compound & symmetry & case & method & remark & result & lab value \\
\hline
SnPbS2 & Pmmm & neutral Sn-on-Pb antisite (site 1 of 2), 24-atom cell, from the pure elements & vdW-DF-cx & doubtful: it includes the strain energy of another functional's geometry & formation energy 0.20 eV & - \\
TiHf3Te8 & R-3m & 2D sheet, 3 layers & vdW-DF3-opt2 & doubtful & DOS within ~0.2 eV of EF 0.272 states/eV per atom & - \\
RhAsP & P21/c & (001) surface, 11.0 Å film & LDA & doubtful: it includes the strain energy of another functional's geometry & E_surf 1.42 J/m2 & - \\
InCuS2 & Pna2_1 & (010) surface plane, 3.9 Å film & PBEsol & - & calculated band gap 1.13 eV & bulk InCuS2 (tetragonal, I-42d): band gap = 1.5 eV (direct) \\
Al2GaZr & I4/mmm & neutral Al_Zr center, 36-atom cell & r²SCAN & - & mean outward displacement of first-shell atoms from the defect site -0.007 angstrom; greatest distance moved by any host atom 0.034 angstrom & - \\
LN-type SnZnO3 & - & Na_Sn center, 25% Na & HISS & doubtful: the cell isn't fully relaxed & calculated largest gap near EF 1.468 eV; calculated electronic gap between occupied and empty levels 0.000 eV; total spin moment per cell 3 μ_B; maximum site-projected spin moment 0.629 μ_B & undoped SnZnO3 (R3c): band gap = 3.4 eV \\
tetragonal PbTiO3 & P4mm & Ru substituting for Ti, 1 in 8 & r²SCAN & doubtful & maximum site-projected spin moment 1.089 μ_B & - \\
Mo2W2Ta & R-3m & (0001) surface plane, 9.1 Å film & HSE03 & - & calculated band gap 0.00 eV & - \\
K6AsBi & P-6m2 & - & r²SCAN & - & E_form -0.48 eV atom⁻¹ & - \\
CdGaSbSe & R3m & (11-20) surface, 10.8 Å film & HSE06 & - & conduction band minimum below the vacuum level 3.72 eV & - \\
TiMo3S4Se4 & P3m1 & neutral Se vacancy (site 1 of 4), 36-atom cell, from the pure elements & PET-OMat-S (machine-learned potential) & doubtful: it includes the strain energy of another functional's geometry & formation energy 2.73 eV & - \\
Y4SrSe5 & C2/m & (110) surface plane, 7.7 Å film & HSE06 & doubtful: it includes the strain energy of another functional's geometry & E_surf 0.88 J/m2 & - \\
VMoSe4 & Pmma & neutral v_Mo center, 24-atom cell, from the pure elements & optB86b-vdW & doubtful: it includes the strain energy of another functional's geometry & formation energy 3.59 eV & - \\
Pb6Se5Te & C2/m & (010) surface plane, 13.1 Å film & GAM & doubtful: it includes the strain energy of another functional's geometry & E_surf 0.17 J/m2 & - \\
AlAuS2 & C2/m & - & HSE06 & - & bulk modulus 86 GPa & - \\
AlRh2Nb & - & thin film exposing the (110) face, about 8 Å thick, with Cd for the outermost Al & PBEsol & - & mean nearest-neighbour distance 2.607 angstrom; z_max − z_min of the atomic positions 7.245 angstrom; substituent–host NN distance in the slab 2.761 angstrom & - \\
Ga2SiSe & I-42d & (110) surface, 10.0 Å film & HSE06 & - & VBM depth below vacuum 5.39 eV & - \\
Bi2Hg & P-3m1 & (10-10) surface plane, 3.9 Å film & PBEsol & - & E_surf 0.32 J/m2 & - \\
ZnCu2AuY4 & R-3m & (10-10) surface plane, 4.3 Å film & BLYP & - & calculated band gap 0.00 eV & - \\
WPtNi2 & I-4m2 & - & PBEsol & - & E_form -0.22 eV atom⁻¹ & - \\
fergusonite YNbO4 & C2/c & Se substituting for Nb, 1 in 4 & TPSS & doubtful: it includes the strain energy of another functional's geometry & substitutional energy 7.70 eV & - \\
Sn2SiGe3 & I-4m2 & - & LDA & - & DOS within ~0.4 eV of EF 0.065 states/eV per atom & - \\
Si7C4Ge3 & P1 & neutral Li_i center, 28-atom cell & MS1 & - & DOS within ~0.4 eV of EF 0.112 states/eV per atom & - \\
ZnFeO3 & R-3 & In_Zn center, 1 in 8 & PBEsol & - & DOS within ~0.4 eV of EF 0.540 states/eV per atom; DOS spin polarization near EF -97.77 %; total spin moment per cell 15 μ_B; maximum site-projected spin moment 1.550 μ_B & - \\
SnCd6Si5P9As3 & P1 & middle pair & r2SCAN+SOC & doubtful: it includes the strain energy of another functional's geometry & binding energy Eb of the defect pair (negative for attraction) -0.074 eV & - \\
ZnAgPd2 & Fm-3m & Pt_Pd center, 1 in 16 & PBEsol & - & DOS within ~0.4 eV of EF 0.230 states/eV per atom & - \\
Ag4CuPt & C2/m & - & PET-OMAD-S (machine-learned potential) & - & bulk modulus 139 GPa & - \\
AsSe2 & C2/m & 2D sheet, 1 layer & HSE06+D3 & - & conduction band minimum below the vacuum level 3.89 eV & - \\
Ga2In2As3Sb & Cm & (010) surface plane, 4.2 Å film & HSEsol & - & calculated minimum direct band gap 2.216 eV & - \\
Ca3AlO & Pm-3m & - & vdW-DF-cx+U & - & DOS within ~0.4 eV of EF 0.549 states/eV per atom & - \\
Al3PAs2 & C2 & (100) surface plane, 17.8 Å film & optPBE-vdW & - & conduction band minimum below the vacuum level 4.50 eV & - \\
Cd2MgO3 & Cc & (010) surface plane, 5.2 Å film & HSE06 & - & E_surf 1.04 J/m2 & - \\